Mg4ZrAg5 [P4/mmm], (110) surface, 4.5 Å film | DFT-PBEsol | surface energy σ: 1.09 J m-2
orthorhombic TiMoAl2 [Imm2], (100) surface, 12.2 Å thick | vdW-DF3-opt2 (remark: doubtful: it includes the strain energy of another functional's geometry) | surface energy σ: 2.24 J m-2